{"compound": "Sc2N", "space_group": "P63mc", "system": "+3.6% biaxial strain parallel to (11-20)", "method": "r²SCAN+D3(BJ)-ATM", "density of states within about 0.2 eV of the Fermi energy [states/eV per atom]": 0.772, "energy relative to the unstrained structure [meV atom⁻¹]": 28.60, "avg. in-plane stress (+ = tension) [GPa]": 7.605}
{"compound": "Sc2CH2", "space_group": "P-3m1", "system": "+1% biaxial strain parallel to (0001)", "method": "HSE", "density of states within about 0.2 eV of the Fermi energy [states/eV per atom]": 0.085, "energy relative to the unstrained structure [meV atom⁻¹]": 1.979, "avg. in-plane stress (+ = tension) [GPa]": 2.900}
{"compound": "Cu2Au2ZrScMg2", "space_group": "P-4m2", "system": "at the lattice parameters of Mg2ScZrAu2Ag2", "method": "r²SCAN", "density of states within about 0.2 eV of the Fermi energy [states/eV per atom]": 0.581}
{"compound": "Mo5Ta3", "space_group": "Im-3m", "method": "DFT-LDA", "density of states within about 0.2 eV of the Fermi energy [states/eV per atom]": 0.489, "isotropic shear modulus μ (Hill approximation) [GPa]": 107.7, "Hill-averaged Young's modulus [GPa]": 284.7, "second-order elastic constant C11 [GPa]": 462.5, "second-order elastic constant C12 [GPa]": 168.2, "second-order elastic constant C44 [GPa]": 87.21}
{"compound": "AlGa2Ti", "space_group": "I4/mmm", "method": "r²SCAN+SOC", "density of states within about 0.2 eV of the Fermi energy [states/eV per atom]": 0.382, "mean carrier speed at the Fermi energy [10⁵ m/s]": 5.244}
{"compound": "Au4Nb3TaLa2", "space_group": "C222", "method": "SG4", "density of states within about 0.2 eV of the Fermi energy [states/eV per atom]": 1.289}
{"compound": "orthorhombic OsB2", "space_group": "Pmmn", "system": "-2% biaxial strain parallel to (001)", "method": "rev-vdW-DF2", "density of states within about 0.2 eV of the Fermi energy [states/eV per atom]": 0.196}
{"compound": "ZrTiPt", "space_group": "Imma", "method": "GGA-PBEsol", "density of states within about 0.2 eV of the Fermi energy [states/eV per atom]": 0.959, "isotropic shear modulus μ (Hill approximation) [GPa]": 78.51, "Hill-averaged Young's modulus [GPa]": 205.1, "Drude ħω_p (rms average over x, y and z) [eV]": 3.191, "product of resistivity and electron mean free path, averaged over directions [10⁻¹⁶ Ω m²]": 13.62, "ν_H": 0.306}
{"compound": "BiLa2O2", "space_group": "I4/mmm", "system": "-0.8% biaxial strain parallel to (001)", "method": "r²SCAN", "density of states within about 0.2 eV of the Fermi energy [states/eV per atom]": 0.150, "energy relative to the unstrained structure [meV atom⁻¹]": 1.297, "avg. in-plane stress (+ = tension) [GPa]": -1.137}
{"compound": "Fe3MoSi2", "space_group": "P4/mmm", "method": "HSE", "density of states within about 0.2 eV of the Fermi energy [states/eV per atom]": 0.267}
{"compound": "Sn2TiHf", "space_group": "P4/mmm", "system": "at the lattice parameters of HfTiAl2", "method": "PBEsol+SOC", "density of states within about 0.2 eV of the Fermi energy [states/eV per atom]": 0.492, "mean carrier speed at the Fermi energy [10⁵ m/s]": 5.093}
{"compound": "Ti3Sc2N4", "space_group": "P-3m1", "method": "BEEF-vdW", "remark": "doubtful", "density of states within about 0.2 eV of the Fermi energy [states/eV per atom]": 0.443}
{"compound": "Al5CuW2", "space_group": "P4/mmm", "method": "GGA-PBEsol", "density of states within about 0.2 eV of the Fermi energy [states/eV per atom]": 0.121}
{"compound": "AgV5", "space_group": "Cmmm", "method": "GGA-PBEsol", "density of states within about 0.2 eV of the Fermi energy [states/eV per atom]": 0.942, "isotropic shear modulus μ (Hill approximation) [GPa]": 68.21, "Hill-averaged Young's modulus [GPa]": 182.2, "ν_H": 0.335, "polycrystalline longitudinal elastic wave velocity v_l [km s⁻¹]": 6.097, "polycrystalline shear wave velocity [km s⁻¹]": 3.036}
{"compound": "WTaS3Te", "space_group": "P3m1", "method": "r²SCAN+D3(BJ)", "density of states within about 0.2 eV of the Fermi energy [states/eV per atom]": 0.426}
{"compound": "Y4CNO2", "space_group": "I4/mmm", "method": "HSE", "density of states within about 0.2 eV of the Fermi energy [states/eV per atom]": 0.151}